Calculated properties

InGaAsP (I212121) | HSE06 hybrid DFT | theoretical band gap 1.31 eV